According to PET-MAD-S 1.6 (machine-learned potential), W substituting for Mo (next to 2 Mo, 6 Si and 4 Ta) in TiMo2TaSi4 [Pmm2] (1 in 8) has a substitution energy of 0.40 eV.